Computed values

Formula, Symmetry, System, Theory, Remark, Formation enthalpy [eV]
rhombohedral NbCrCN, R3m, "neutral nitrogen-on-carbon antisite, 28-site supercell, all Δμ = 0 relative to the elemental phases", DFT-HSE06, doubtful: it includes the strain energy of another functional's geometry, -1.0
orthorhombic Zr6NO2, Pnnm, "neutral nitrogen self-interstitial, 36-site supercell, all Δμ = 0 relative to the elemental phases", SevenNet-l3i5 (machine-learned potential), -, -3.0
Ag15In4Sb, P4/mmm, "neutral Ag vacancy (site 4 of 6), 40-atom cell, from the pure elements", DFT-r2SCAN, -, 0.7
In8P7As, Pmmm, "neutral P vacancy (site 3 of 4), 32-atom cell, from the pure elements", SevenNet-0 (machine-learned potential), -, 0.7
hexagonal CuBaAs, P63/mmc, "neutral vacancy on the copper sublattice, 24-site supercell, all Δμ = 0 relative to the elemental phases", PET-MAD-S 1.6 (machine-learned potential), -, 0.3
tetragonal Ga4Zn3PtLa2, P-4m2, "neutral zinc self-interstitial, 30-site supercell, all Δμ = 0 relative to the elemental phases", DFT-r2SCAN, -, 1.5
rhombohedral Sc2C, R-3m, "neutral vacancy on the scandium sublattice, 36-atom simulation cell, Sc-rich chemical potentials", DFT-r2SCAN, -, 4.1
rhombohedral MnCoCa3O6, R-3c, "neutral vacancy on the oxygen sublattice, 44-site supercell, all Δμ = 0 relative to the elemental phases", DFT-r2SCAN, "doubtful: the cells may differ in a second way, such as a distortion that only some of them made, so their differences needn't come from the stated change", 2.5
Ti2Mo2S5Te3, P3m1, "neutral Te vacancy (site 3 of 3), 36-atom cell, from the pure elements", r2SCAN+SOC, doubtful: it includes the strain energy of another functional's geometry, 2.2
rhombohedral GeBi2Se4, R-3m, "neutral selenium-on-bismuth antisite, 28-atom supercell, +0.8% in-plane biaxial strain, (0001)-oriented in the ordered crystal's frame, pure-element reservoirs", BEEF-vdW, doubtful: it includes the strain energy of another functional's geometry, -0.5
tetragonal Mg2SrBaSi2, P4mm, "neutral magnesium-on-barium antisite, 24-site supercell, all Δμ = 0 relative to the elemental phases", optPBE-vdW, doubtful: it includes the strain energy of another functional's geometry, 1.6
cubic WV, Fd-3m, "neutral vanadium-on-tungsten antisite, 32-atom simulation cell, V-rich chemical potentials", PET-OMAD-S (machine-learned potential), -, 0.0
monoclinic Sn2Ge3Te5, Cm, "neutral interstitial copper, 40-site supercell, all Δμ = 0 relative to the elemental phases", DFT-r2SCAN, -, 1.3
SnSi2, P2/m, "neutral Sn interstitial, 24-atom cell, Si-rich", DFT-r2SCAN, doubtful, 2.7
monoclinic NiSrGe2, P2/m, "neutral nickel self-interstitial, 32-site supercell, all Δμ = 0 relative to the elemental phases", DFT-r2SCAN, -, 1.1
monoclinic BiAg5Te6, C2/m, "neutral tellurium-on-silver antisite (site 1 of 3), 36-site supercell, all Δμ = 0 relative to the elemental phases", DFT-r2SCAN, -, 0.2
Ca2RuAgO6, R3, "neutral Ca vacancy (site 2 of 2), 40-atom cell, from the pure elements", MS1, doubtful: it includes the strain energy of another functional's geometry, 8.1
monoclinic ZrHfS2Se2, P2/m, "neutral hafnium self-interstitial, 24-site supercell, all Δμ = 0 relative to the elemental phases", MS-PBEl, doubtful: it includes the strain energy of another functional's geometry, -1.2
tetragonal Al2ZnLaSi, I4mm, "neutral lanthanum-on-aluminum antisite, 25-site supercell, all Δμ = 0 relative to the elemental phases", BEEF-vdW, doubtful: it includes the strain energy of another functional's geometry, 1.9
cubic AlAu2Hf3, Fd-3m, "neutral vacancy on the aluminum sublattice, 24-site supercell, all Δμ = 0 relative to the elemental phases", rev-vdW-DF2, doubtful: it includes the strain energy of another functional's geometry, 2.3
PbCd5S3Se3, Cm, "neutral Se interstitial, 36-atom cell, from the pure elements", DFT (LDA), doubtful: it includes the strain energy of another functional's geometry, 0.8
tetragonal Ga2Ni5Sb, I4/mmm, "neutral vacancy on the antimony sublattice, 32-site supercell, all Δμ = 0 relative to the elemental phases", PET-OMat-S (machine-learned potential), -, 2.2
monoclinic Ge11Si5, Cm, "neutral vacancy on the silicon sublattice (site 3 of 5), 48-atom simulation cell, Ge-rich chemical potentials", DFT (LDA), doubtful: it includes the strain energy of another functional's geometry, 2.7
trigonal InBaGe, P3m1, "neutral vacancy on the indium sublattice, 27-site supercell, all Δμ = 0 relative to the elemental phases", DFT-PBEsol, -, 0.9